Calculated properties

HSE06 on r2SCAN geometries run on amorphous indium gallium zinc oxide with an atomic ratio of In:Ga:Zn = 1:2:1, Ga atom (bonded to 4 O; 3.65 Å from the defect) at an O vacancy (charge +2; the missing O was bonded to 2 Ga and 1 Zn; nearest metals Ga at 1.9 Å, Zn at 2.3 Å, Ga at 2.6 Å, Zn at 3.2 Å and Zn at 3.2 Å) (remark: such values missed their lab check; a learned potential made the glass) finished: ⁷¹Ga quadrupole coupling C_Q (eQV_zz/h) = 36.1 MHz
PBEsol on HSE06 geometries run on m-hafnium oxide, C_O–Ta_Hf complex, charge +2, spin 1/2, on the O site with 3 Hf at a mean 2.08 Å, about C1 symmetry, nucleus: Hf with 7 O at 2.03 to 2.24 Å, 3.11 Å from the atom with the most spin (remark: hardly checked against measurements for such a metal; the isotropic part lacks core polarization) finished: ¹⁷⁷Hf isotropic hyperfine parameter a_iso = 30.7 MHz, ¹⁷⁷Hf dipolar HFC A_dip (A∥ = A_iso + 2A_dip) = 2.21 MHz
RPBE run on one Co adatom on the Pt(111) surface biaxially compressed by 1.5% (remark: not checked against measurements) finished: minimum activation energy for surface diffusion by hopping = 0.170 eV
r2SCAN+rVV10 run on bare β-Si₃N₄ (0001) surface, surface Si atom (bonded to H and 3 N; 0.3 Å below the adsorbate-free surface's top heavy atom) beside reacted SiH2(NEt2)2 (split into C8H21N2Si (on N and Si) and H (on Si)), coverage 0.67 per nm² (remark: the surface is metastable, as it has a lower form; other products may be lower) finished: silicon–hydrogen bond length = 1.46 Å, shortest Si–N bond length = 1.71 Å, longest Si-N bond distance = 1.77 Å
optB88-vdW//rev-vdW-DF2 run on reaction Ru(acac)2(CO)2* → Ru(CH3C(O)CC(CH3)O)(acac)(CO)2* + H* on Al-terminated RuAl(100), acac: acetylacetonate (remark: this method puts whole depositions too far uphill; a bond is so stretched that an adsorbate may be little more than its pieces) finished: surface reaction energy ΔE, each adsorbate in its own cell = -0.29 eV
r2SCAN+rVV10 run on SiH₂Cl₂ on GaN(0001) with Cl:top-Ga = 3:4, coverage 0.95 per nm², intact (remark: not checked against measurements; the slab has an unscreened polarization field) finished: binding energy to the surface (negative if bound) = -0.29 eV
r2SCAN molecular dynamics run on monolayer of MoS₂ with S replaced by Cl at 2.9 per nm², recoil ejection of Mo from the surface, kick along the outward normal to the Mo atom, which has 4 Mo-S and 2 Mo-Cl bonds to the surface and lies 1.90 Å below the highest atom, 1.40 nm² cell at 0 K, one trajectory after a recoil of 12.14 eV, the departing fragment being the kicked atoms with any ligands that hung on them, less any that have broken away finished: m_sph of the departing fragment at t = 10.57 fs = 0.03 Bohr magnetons, m_sph of the departing fragment at t = 24.7 fs = 1.92 Bohr magnetons, m_sph of the departing fragment at t = 45.03 fs = 2.77 Bohr magnetons, m_sph of the departing fragment at t = 69.27 fs = 3.31 Bohr magnetons, m_sph of the departing fragment at t = 94.61 fs = 3.10 Bohr magnetons, m_sph of the departing fragment at t = 115.48 fs = 2.75 Bohr magnetons
ωB97M-V/C-PCM//B3LYP-D4 run on HBr-mediated Al–As bond scission in the AlAs model cluster AlCl₂(H₂O)-AsH₂ in water, 3 further explicit waters, etchant at 1 mol/L, its parts already together, direct path with no adduct (remark: this method missed its lab check; includes the metal's uptake of water; the metal may hold too few waters) finished: Gibbs free energy of the reactant complex relative to the separated reactants at 25 °C = 6.9 kJ/mol, Gibbs free energy of the first transition state (H transfer) relative to the separated reactants at 25 °C = 31.1 kJ/mol, free energy ΔG of the uncleaved intermediate (no group other than water added to the metal) measured from the separate reactants at 25 °C = -87.6 kJ/mol, ΔG‡_TS2 vs. infinitely separated reactants, Al-Br formation with Al-As scission, 25 °C = -51.1 kJ/mol, relative Gibbs energy of the post-reaction complex (25 °C, separated reactants as zero) = -98.1 kJ/mol
DFT (r2SCAN) run on 4H-silicon carbide, Mg_Si defect, 4H polytype, charge +1, C3v symmetry, atom: the defect's Mg, with 4 C as neighbours finished: on-site force constant along the stiffest axis (all other atoms fixed) = 10.7 eV/Å², self-force constant along the middle principal axis with the rest of the lattice frozen = 10.4 eV/Å², on-site force constant along the softest direction (all other atoms fixed) = 8.20 eV/Å²
binary-encounter-Bethe (BEB) theory on G0W0 levels//ωB97X-D3(BJ) run on gaseous NiF(dmamp), name: (1-dimethylamino-2-methyl-2-propoxo)fluoronickel (remark: not checked against measurements) finished: total electron-impact ionization cross section at 10 eV = 0.0770 Å², total electron-impact ionization cross section at 12 eV = 0.571 Å², total electron-impact ionization cross section at 15 eV = 2.35 Å², total electron-impact ionization cross section at 20 eV = 7.05 Å², total electron-impact ionization cross section at 30 eV = 14.6 Å², total electron-impact ionization cross section at 50 eV = 21.8 Å²
ωB97M-V//ωB97X-D3(BJ) run on gaseous RuO(CH3)Cp(CO) (remark: the singlet is spin-contaminated, so the true gap may be twice this) finished: singlet energy relative to the triplet = 11.0 kJ/mol
DFT (r2SCAN) run on a-InZnO (In:Zn = 2:1), Zn atom (with a share of the trapped electrons; neighbours O at 1.97, 2.07 and 2.14 Å; nearest metal In at 2.60 Å; 1.72 Å from the defect) at an O vacancy (charge 0; the missing O was bonded to 1 In and 2 Zn; nearest metals Zn at 1.7 Å, In at 1.8 Å, Zn at 2.4 Å, In at 3.5 Å and In at 3.5 Å) (remark: such values missed their lab check; a learned potential made the glass; includes a lasting rearrangement of the glass) finished: ⁶⁷Zn C_Q = 22.6 MHz, electric field gradient asymmetry parameter = 0.69
DFT-LDA run on S-alloyed anatase TiO₂ with 1 S on the O sublattice per 16 formula units, stress-free, space group Pm, the ideal anatase cell's axes a ≤ b (remark: the same calculation in r2SCAN+rVV10 missed its lab check; functionals give different space groups; the cell is polar, so this may be a frozen ferroelectric's response) finished: wavenumber of the soft transverse optical phonon polarised along a = 247 cm^-1, soft-mode frequency (E ∥ b) = 54 cm^-1, soft-mode frequency (E ∥ c) = 343 cm^-1, fractional soft-mode contribution to ε_ion along a = 0.14, soft-mode fraction of the ionic dielectric constant along b = 0.23, soft-mode dielectric strength normalised to the sum over all polar phonons (E ∥ c) = 0.66
HISS run on Ga dangling bond back-bonded to three N atoms near the interface of SiO₂ on the polar faces of GaN, 0.7 Å into the GaN from interface 1, the Ga face, (0001), of GaN against SiO2, total charge 0, reaction: among the atoms of Ga-H + HF, a step that breaks Ga-O and F-H and forms Ga-F and H-H (remark: one path at one site in one model; a more direct path may be much lower; the H2 is bound to the site; an end point may not be fully relaxed; the top is that of the reactants' approach, before the bond breaks; more than one step, with one saddle converged; not checked against measurements) finished: relative energy of the transition structure (zero: neutral passivated defect alone + gaseous HF) = 0.24 eV
HSE06 on r2SCAN geometries run on a-GaZnO (Ga:Zn = 1:2), Zn atom (bonded to 4 O; 3.54 Å from the defect) at an O vacancy (charge 0; the missing O was bonded to 1 Ga and 3 Zn; nearest metals Zn at 1.7 Å, Zn at 1.8 Å, Zn at 1.9 Å, Ga at 3.0 Å and Zn at 3.2 Å) (remark: such values missed their lab check; a learned potential made the glass; includes a lasting rearrangement of the glass) finished: ⁶⁷Zn C_Q = -43.5 MHz
r2SCAN on HSE06 geometries run on wurtzite aluminum nitride in P6₃mc, K_Al defect, charge -1, spin 1/2, about Cs symmetry, nucleus: Al with 4 N at 1.87 to 1.90 Å, 4.48 Å from the atom with the most spin, mean of 2 alike (remark: the sign means little, as η is near 1) finished: e²qQ/h of ²⁷Al = -2.66 MHz
r2SCAN on r2SCAN+rVV10 geometries run on Ru(0001) slab with H adatoms in threefold fcc sites at full monolayer coverage, N atom (in C12H31MoN4, which has no bond to the surface; bonded to 2 C and Mo) of reacted Mo(NtBu)2(NMe2)2 (turned into C12H31MoN4 (with H from the slab, with no bond to the surface)), coverage 0.63 per nm² (remark: other products may be lower; a charge-transfer final state, so the main line may lie higher) finished: final-state partial charge on N from Bader analysis, including the charge of the core hole = -1.16 e, adsorbate's uptake of Bader electrons in response to core ionisation (overstates the charge transfer) = 0.71
DFT (PBEsol) run on HfN in Fm-3m, in shear on (111) along [11-2], other stresses relaxed finished: true shear stress at a shear strain of 21% = 34.8 GPa, true shear stress at a shear strain of 24.5% = 38.5 GPa
LAK on r2SCAN geometries run on a-InGaO (In:Ga = 3:1), In atom (bonded to 6 O; 3.94 Å from the defect) at interstitial H (charge -1; as a hydroxyl; nearest metals In at 2.3 Å, In at 2.4 Å, In at 2.7 Å, In at 2.9 Å and In at 2.9 Å) (remark: such values missed their lab check, which had only other elements; a learned potential made the glass; metals trap two of the electrons, and in HSE06 such forms are almost never as stable as charge +1) finished: ¹¹⁵In quadrupolar coupling constant C_Q = -295 MHz
RPBE run on cadmium sulfide in P6₃mc, wurtzite structure, in tension along [10-10], other stresses relaxed (remark: the same calculation in r2SCAN missed its lab check) finished: ideal strength in tension (first peak of the true stress vs. strain curve) = 6.41 GPa
r2SCAN+rVV10 run on planar-constrained hexagonal h-ZnO with 25% of the cations replaced by Cd, clamped to the wurtzite phase's (0001) plane at 0% biaxial strain, one quasi-random Zn36Cd12O48 cell (remark: not checked against measurements) finished: relative energy with respect to the wurtzite film = 217.2 meV per formula unit
DD-RSH-CAM run on alpha-arsenic triselenide, Hf_As defect, on the 4e site with 3 Se neighbours at a mean 2.42 Å (remark: spin-orbit coupling matters here, and is left out; less sure for a partly filled d or f shell; a charge may not be stable; this method missed its lab check) finished: double acceptor level (−1/−2) below E_c = 0.27 eV
DFT (r2SCAN) run on a-InGaO (In:Ga = 1:2), O atom (of a hydroxyl; neighbours Ga at 1.83 Å (which has 4 O), In at 2.19 Å (6 O); H at 0.974 Å; 0.97 Å from the defect) at interstitial H (charge -1; as a hydroxyl; nearest metals Ga at 2.5 Å, In at 2.7 Å, Ga at 2.8 Å, Ga at 3.0 Å and In at 3.1 Å) (remark: not checked against measurements; a learned potential made the glass; metals trap two of the electrons, and in HSE06 such forms are almost never as stable as charge +1; without the cell's charged background, about 0.2 eV higher per unit of positive charge; with the core hole its sign may differ) finished: O 1s XPS binding energy shift (initial-state approximation) referenced to the mean of all O sites in the defect-free film = 0.35 eV, O 1s BE shift (initial state only, same atom, defective minus pristine) = 0.57 eV
detailed balance with unit sticking on r2SCAN+rVV10//rev-vdW-DF2 run on HBr on Si-terminated HfSi(210) (b < c < a setting) (remark: the same calculation in rev-vdW-DF2 missed its lab check on binding energies) finished: log10 of the rate constant for desorption in s⁻¹ at 200 °C = 8.3, log10 of the rate constant for desorption in s⁻¹ at 300 °C = 9.3, log10 of the rate constant for desorption in s⁻¹ at 400 °C = 10.1